Calculated properties

Compound & Space group & Functional & Remark & Heat of formation [eV/atom] \\
\hline
CuPtMo2 & #25 & DFT-LDA & doubtful: it includes the strain energy of another functional's geometry & -0.07 \\